InSnS3 [P-31m, #162]
functional: DFT-LDA
remark: doubtful: it includes the strain energy of another functional's geometry
heat of formation: -0.44 eV per atom

NaLuRuH6 [F-43m, #216]
functional: r²SCAN+SOC
CBM effective mass: 0.65 m_0

wurtzite silicon carbide, +1.2% axial strain in the [1-100] direction
functional: HSE06 hybrid DFT
calculated lowest direct band-gap energy E_dir: 5.012 eV
observed: unstrained SiC (cubic, F-43m): smallest direct gap = 6.0 eV (300 K)

YAuTe2 [R-3m]
functional: DFT (PBEsol)
heat of formation: -0.72 eV per atom

CsLi2TeI [I4mm, #107]
functional: PET-OMAD-S (machine-learned potential)
bulk modulus: 14 GPa

ordered Sn0.125Si0.375Ge0.5 [Pm, #6]
functional: HSE06 hybrid DFT
calculated lowest direct band-gap energy E_dir: 1.009 eV

LaPt3P [P4mm]
functional: PET-MAD-S 1.6 (machine-learned potential)
remark: without LO-TO splitting
highest optical phonon frequency at Γ: 359 1/cm

In5P2As3 [Cm], at 6 GPa
functional: DFT (PBEsol)
cell volume per atom: 24.9 Å^3/atom

Sr2CaZn [P4mm, #99]
functional: r2SCAN meta-GGA
density: 3.007 g cm⁻³
mean nearest-neighbor separation: 3.437 Å
cell parameter a: 3.934 Å
c lattice constant: 10.01 Å
average of the 8 shortest interatomic distances from the Zn site: 3.305 Å

CsBeBr3 [Cmc21, #36]
functional: EV93
calculated bandgap: 5.39 eV

NaAgS [F-43m]
functional: rSCAN
cell volume per atom: 20.6 Å^3/atom

Cs2Li3I5 [C2/m], at 6 GPa
functional: N12-SX
calculated lowest direct band-gap energy E_dir: 4.742 eV

CsCuS [Cmcm]
functional: MACE-MPA-0 (machine-learned potential)
cell volume per atom: 39.8 Å^3/atom

SnCoGe [F-43m, #216]
functional: HSE06 hybrid DFT
calculated bandgap: 0.00 eV

Ca3PIBr2 [P4/mmm, #123], fixed Ca3AsIBr2 cell
functional: HSE06 hybrid DFT
calculated bandgap: 2.34 eV

Ta2Nb [I4/mmm, #139]
functional: HSE03+SOC
calculated bandgap: 0.00 eV